According to r2SCAN+rVV10, I incorporated on the Se sublattice (ISe) in ordered GeSe0.75S0.25 in P-1 (an ordered alloy, on the 2i site with 3 Ge neighbours at a mean 2.57 Å) has a Bader charge of the I atom (defect charge +1) of -0.34 e and a Bader charge of the I atom (defect charge -1) of -0.42 e.